Simulation summary

When a statistically disordered mixed crystal of Cu2CdSiSeS3 (Pmn21) is calculated with r²SCAN, the mean nearest-neighbour Cu–Se distance is 2.43 Å, the mean nearest-neighbour Cu–S distance is 2.30 Å, the mean nearest-neighbour Cd–Se distance is 2.64 Å, the mean nearest-neighbour Cd–S distance is 2.56 Å, the mean nearest-neighbour Si–Se distance is 2.28 Å and the mean nearest-neighbour Si–S distance is 2.15 Å.